Relaxed structures from a DFT study of Ga on Al's site next to a vacancy of Al in AlN (P63mc)

They can include metastable forms and reference structures, such as a clean host or a free molecule. Learned potentials proposed many of the starting structures, and made any amorphous part.

A periodic cell (Al78GaN80, charge -2, net moment 1 μB), relaxed in HSE06:
159
Lattice="-12.4285 0 0 6.2142 -5.3817 9.9579 -1.5536 13.4542 0" pbc="T T T"
Al -12.422 1.796 0.001
Al -9.309 1.799 0.003
Al -6.226 1.781 0.016
Al -10.874 4.492 0.004
Al -7.766 4.489 0.006
Al -12.426 7.19 0.013
Al -9.322 7.19 0.017
Al -6.217 7.181 0.005
Al -7.777 9.871 0.007
Al -4.663 9.868 0.003
Al -1.548 9.855 0.001
Al -6.229 12.547 0.016
Al -3.107 12.549 0.003
Al -10.868 9.855 0.06
Al -9.31 12.555 0.062
N -10.891 9.676 1.848
N -4.629 -0.911 1.909
N -1.549 -0.91 1.905
N -11.091 -0.769 1.88
N -7.614 -0.79 1.851
N -9.312 1.814 1.903
N -6.196 1.831 1.908
N -3.101 1.786 1.885
N 0.005 1.804 1.904
N -10.871 4.489 1.904
N -7.759 4.49 1.905
N -4.65 4.491 1.882
N -1.563 4.472 1.88
N -0.027 7.139 1.906
N -9.298 7.152 1.909
N -6.21 7.177 1.904
N -3.11 7.171 1.898
N -1.562 9.848 1.901
N -7.763 9.862 1.901
N -4.658 9.858 1.904
Al -7.753 0.874 2.488
Al -4.667 0.886 2.473
Al -1.547 0.891 2.481
Al -10.848 0.956 2.535
Al -9.313 3.598 2.491
Al -6.202 3.597 2.482
Al -3.109 3.576 2.469
Al -0.003 3.6 2.479
Al -10.874 6.296 2.482
Al -7.763 6.281 2.494
Al -4.66 6.277 2.478
Al -1.562 6.262 2.48
Al -9.358 8.996 2.483
Al -6.226 8.976 2.49
Al -3.106 8.959 2.49
Al 0.028 8.967 2.487
Al -1.582 11.607 2.537
Al -7.809 11.677 2.484
Al -4.661 11.653 2.495
N -6.207 -1.794 4.397
N -3.104 -1.794 4.395
N -0.014 -1.801 4.414
N -7.764 0.916 4.4
N -4.657 0.896 4.382
N -1.551 0.896 4.387
N 1.551 0.915 4.415
N -9.322 3.591 4.392
N -6.208 3.595 4.384
N -3.107 3.583 4.374
N -0.002 3.592 4.383
N -7.763 6.277 4.395
N -4.66 6.278 4.38
N -1.56 6.269 4.382
N 1.553 6.277 4.388
N -9.318 8.963 4.395
N -6.214 8.97 4.393
N -3.108 8.968 4.389
N -0.014 8.955 4.397
N -9.34 -1.785 4.721
Al -7.79 -0.903 4.958
Al -4.669 -0.9 4.973
Al -1.557 -0.897 4.989
Al 1.56 -0.901 5.004
Al -9.311 1.791 4.991
Al -6.213 1.794 4.97
Al -3.11 1.79 4.97
Al -0.003 1.8 4.985
Al -7.764 4.483 4.972
Al -4.657 4.484 4.968
Al -1.558 4.482 4.971
Al 1.553 4.488 4.975
Al -9.323 7.184 4.971
Al -6.212 7.177 4.976
Al -3.105 7.174 4.97
Al -0.004 7.175 4.973
Al -7.782 9.874 4.971
Al -4.66 9.867 4.975
Al -1.544 9.858 4.991
Al 1.547 9.886 4.959
N -6.215 -3.588 6.878
N -3.104 -3.584 6.869
N -0.001 -3.591 6.887
N 3.105 -3.645 6.907
N -7.723 -0.869 6.904
N -4.651 -0.894 6.881
N -1.563 -0.893 6.887
N 1.499 -0.865 6.924
N -6.203 1.803 6.872
N -3.106 1.793 6.869
N -0.009 1.807 6.884
N 3.107 1.797 6.891
N -7.767 4.478 6.866
N -4.655 4.483 6.859
N -1.556 4.482 6.864
N 1.552 4.483 6.878
N -9.319 7.164 6.874
N -6.208 7.173 6.877
N -3.104 7.176 6.861
N -0.005 7.162 6.874
Al 3.106 -1.796 7.323
Al -6.21 -1.789 7.468
Al -3.109 -1.793 7.472
Al -0.011 -1.795 7.484
Al -7.756 0.902 7.471
Al -4.66 0.9 7.469
Al -1.557 0.901 7.474
Al 1.544 0.907 7.481
Al -6.208 3.591 7.464
Al -3.107 3.587 7.467
Al -0.006 3.596 7.472
Al 3.109 3.589 7.47
Al -7.769 6.27 7.453
Al -4.646 6.272 7.463
Al -1.557 6.274 7.468
Al 1.551 6.28 7.468
Al -6.213 8.976 7.453
Al -3.109 8.966 7.47
Al -0.002 8.956 7.477
Al 3.107 8.96 7.469
N -1.562 -4.478 9.349
N -4.652 -4.44 9.342
N 3.106 -1.798 9.316
N -6.223 3.589 9.345
N -3.093 3.581 9.346
N -7.801 6.25 9.341
N -4.61 6.248 9.342
N -1.546 6.267 9.347
N 1.543 -4.496 9.379
N 4.674 -4.494 9.377
N -6.206 -1.792 9.373
N -3.105 -1.784 9.372
N -0.01 -1.8 9.38
N -4.659 0.904 9.371
N -1.553 0.9 9.371
N 1.55 0.907 9.379
N 4.662 0.907 9.372
N 0.001 3.59 9.37
N 3.102 3.587 9.369
N 1.551 6.278 9.368
Al 3.105 -3.584 9.927
Al 1.563 -0.907 9.925
Al 4.649 -0.902 9.922
Ga -6.178 7.156 9.939
Al 3.108 1.794 9.956

A periodic cell (Al78GaN80, charge -2, net moment 1 μB), relaxed in HSE06:
159
Lattice="-12.4285 0 0 6.2142 -5.3817 9.9579 -1.5536 13.4542 0" pbc="T T T"
Al -12.4 1.794 0
Al -12.418 7.165 0
Al -9.312 7.157 0.003
Al -1.524 9.808 0.043
Al -6.214 12.565 0.005
Al -3.135 12.612 0.047
N -7.76 -0.898 1.906
N -4.656 -0.895 1.905
N -1.566 -0.889 1.924
N -9.315 1.797 1.908
N -6.212 1.791 1.896
N -3.108 1.798 1.9
N -0.014 1.808 1.913
N -10.876 4.482 1.901
N -7.758 4.485 1.899
N -4.659 4.483 1.886
N -1.561 4.491 1.899
N -9.315 7.163 1.904
N -6.208 7.177 1.888
N -3.109 7.173 1.889
N 0.001 7.171 1.902
N -10.871 9.846 1.907
N -1.553 9.848 1.92
N -7.765 9.865 1.894
N -4.655 9.87 1.897
N -10.893 -0.908 2.231
Al -10.88 0.875 2.468
Al -7.777 0.888 2.481
Al -4.661 0.897 2.488
Al -1.546 0.905 2.502
Al -9.319 3.578 2.477
Al -6.211 3.581 2.478
Al -3.107 3.59 2.486
Al -0.004 3.588 2.488
Al -10.873 6.272 2.485
Al -7.759 6.276 2.485
Al -4.659 6.275 2.478
Al -1.555 6.28 2.486
Al -9.321 8.968 2.479
Al -6.213 8.973 2.477
Al -3.108 8.965 2.493
Al 0.011 8.971 2.501
Al -10.896 11.665 2.468
Al -7.774 11.664 2.483
Al -4.663 11.663 2.5
Al -1.547 11.662 2.513
N -9.275 -1.823 4.412
N -6.203 -1.795 4.384
N -3.117 -1.794 4.393
N -0.055 -1.828 4.433
N -7.764 0.897 4.392
N -4.658 0.895 4.391
N -1.557 0.9 4.403
N 1.551 0.952 4.415
N -9.317 3.598 4.382
N -6.207 3.581 4.373
N -3.106 3.588 4.385
N -0.007 3.603 4.395
N -7.757 6.279 4.385
N -4.656 6.272 4.368
N -1.554 6.28 4.384
N 1.552 6.277 4.385
N -9.314 8.961 4.376
N -6.21 8.972 4.369
N -3.114 8.957 4.383
N 0 8.964 4.401
Al 1.553 -0.899 4.83
Al -7.76 -0.905 4.978
Al -4.662 -0.902 4.986
Al -1.566 -0.902 4.996
Al -9.321 1.8 4.974
Al -6.213 1.79 4.977
Al -3.108 1.796 4.985
Al 0.001 1.805 4.983
Al -7.759 4.479 4.961
Al -4.662 4.485 4.977
Al -1.558 4.491 4.985
Al 1.557 4.485 4.976
Al -9.319 7.177 4.963
Al -6.198 7.184 4.972
Al -3.111 7.172 4.981
Al -0.001 7.173 4.983
Al -7.765 9.864 4.973
Al -4.66 9.864 4.982
Al -1.565 9.853 4.994
Al 1.565 9.862 4.981
N 1.552 -0.896 6.824
N -7.757 4.439 6.85
N -6.223 -3.589 6.855
N -3.092 -3.584 6.861
N 0.001 -3.6 6.89
N 3.105 -3.593 6.883
N -7.758 -0.895 6.881
N -4.658 -0.905 6.886
N -1.562 -0.892 6.891
N -6.206 1.784 6.878
N -3.109 1.794 6.882
N -0.007 1.804 6.886
N 3.115 1.796 6.88
N -4.664 4.473 6.856
N -1.558 4.488 6.885
N 1.56 4.488 6.882
N -9.353 7.2 6.851
N -6.16 7.204 6.851
N -3.097 7.18 6.859
N -0.001 7.17 6.881
Al 0.009 -1.792 7.436
Al 3.097 -1.786 7.431
Al 1.553 0.885 7.43
Ga -7.729 6.298 7.448
Al -6.213 -1.809 7.482
Al -3.106 -1.81 7.49
Al -7.763 0.894 7.465
Al -4.656 0.887 7.473
Al -1.555 0.898 7.472
Al -6.199 3.581 7.468
Al -3.117 3.594 7.485
Al -0.001 3.595 7.472
Al 3.115 3.585 7.468
Al -4.647 6.277 7.529
Al -1.566 6.286 7.486
Al 1.556 6.286 7.471
Al -6.206 8.98 7.53
Al -3.115 8.962 7.478
Al 0.001 8.966 7.471
Al 3.113 8.981 7.469
N -4.677 -4.298 9.32
N 3.1 -1.783 9.35
N 1.554 0.896 9.348
N -4.505 6.167 9.318
N 4.445 6.151 9.346
N -1.549 -4.485 9.371
N 1.559 -4.479 9.372
N 4.652 -4.466 9.371
N -6.242 -1.761 9.377
N -3.082 -1.774 9.382
N 0.009 -1.795 9.353
N -4.655 0.885 9.373
N -1.539 0.894 9.371
N 4.659 0.906 9.367
N -3.087 3.543 9.377
N -6.203 3.566 9.368
N 0.01 3.597 9.37
N 3.11 3.582 9.369
N -1.521 6.287 9.377
N 1.559 6.291 9.372
Al -0.01 -3.593 9.947
Al 1.551 -0.897 9.939
Al 0.006 1.799 9.943
Al 3.103 1.788 9.945
Al -1.563 4.493 9.949
Al -3.142 -3.617 9.952
Al 3.106 -3.572 9.951
Al -4.659 -0.92 9.952
Al -1.541 -0.9 9.951
Al 4.651 -0.888 9.951
Al -4.646 4.505 9.955
Al 1.564 4.497 9.956
Al -3.148 7.157 9.952
